{"formula": "amorphous HfO2 with 6.7 OH per nm², carrying the product of O-H* + Ru(C6H6)(chd) → O-Ru(C6H6)(chd·H)*", "case": "H2 adsorbed, 1.19 nm² cell, gas at 10 Pa", "xc": "transition-state theory on r2SCAN+rVV10", "remark": "not checked against measurements; one patch of a glass that a learned potential made", "log₁₀ of the equilibrium fractional surface coverage of the undissociated molecule at 250 °C, reactions excluded": -7.2}
{"formula": "amorphous SiO2 with a methylated surface, used as a model of SiOCH, having 2.8 Si-CH3 and 1.4 OH per square nanometer", "case": "TiI4 adsorbed on a full inhibitor layer of (dimethylamino)trimethylsilane (bound by SiMe3(NMe2) + H* → SiC3H9* + C2H7N; 0.7 per nm²), lateral cell area 1.45 nm², under 10 Pa of gas", "xc": "transition-state theory on rev-vdW-DF2//r2SCAN+rVV10", "remark": "not checked against measurements; one patch of a glass that a learned potential made; the slab may have a lower form; with estimated vibrations", "log₁₀ of the equilibrium fractional surface coverage of the undissociated molecule at 400 °C, reactions excluded": -10.4}
{"formula": "clean Ru(0001) surface", "case": "tricarbonyl(trimethylenemethane)ruthenium adsorbed on a full inhibitor layer of butyl(dimethylamino)dimethylsilane (bound by SiMe2(nBu)(NMe2) → SiC8H20N* + ½ H2; 1.9 per nm²), less one molecule per cell,, lateral cell area 1.57 nm², under 10 Pa of gas", "xc": "transition-state theory on optB88-vdW//r2SCAN+rVV10", "remark": "not checked against measurements; with estimated vibrations", "log₁₀ of the equilibrium fractional surface coverage of the undissociated molecule at 250 °C, reactions excluded": 0.0}
{"formula": "clean W(110) surface", "case": "HfCl4 adsorbed on a full inhibitor layer of pinacolborane (bound by HBpin → BC6H12O2* + ½ H2; 2.7 per nm²), lateral cell area 1.48 nm², under 10 Pa of gas", "xc": "transition-state theory on optB88-vdW//r2SCAN+rVV10", "remark": "not checked against measurements; it binds more strongly between the inhibitors; rates may be too high at low temperature; with estimated vibrations", "log₁₀ of the equilibrium fractional surface coverage of the undissociated molecule at 250 °C, reactions excluded": -7.9}
{"formula": "clean Cu(111) surface", "case": "HfCl4 adsorbed on a full inhibitor layer of 1,2-ethanedithiol (bound by ethanedithiol → C2H5S2* + ½ H2; 6.1 per nm²), less one molecule per cell,, lateral cell area 1.48 nm², under 10 Pa of gas", "xc": "transition-state theory on r2SCAN+rVV10", "remark": "not checked against measurements; the reference layer relaxed to a lower form; with estimated vibrations", "log₁₀ of the equilibrium fractional surface coverage of the undissociated molecule at 250 °C, reactions excluded": -1.3}
{"formula": "TiN(111), with a full layer of O in the places of the next N, and H on one O in three, carrying the product of O-H* + CoCp2 → O-Co(C5H5)* + CpH", "case": "H2 adsorbed, lateral cell area 0.93 nm², under 10 Pa of gas", "xc": "transition-state theory on optB88-vdW//r2SCAN+rVV10", "remark": "not checked against measurements; the precursor's own reaction is doubtful", "log₁₀ of the equilibrium fractional surface coverage of the undissociated molecule at 250 °C, reactions excluded": -7.1}
{"formula": "bare Mo(110)", "case": "tris(tert-butoxy)(hydroxy)silane adsorbed on a full inhibitor layer of butanethiol (bound by BuSH → C4H9S* + ½ H2; 5.9 per nm²), less one molecule per cell,, 1.54 nm² cell, gas at 10 Pa", "xc": "transition-state theory on rev-vdW-DF2//r2SCAN+rVV10", "remark": "not checked against measurements; with estimated vibrations", "log₁₀ of the equilibrium fractional surface coverage of the undissociated molecule at 250 °C, reactions excluded": -10.0}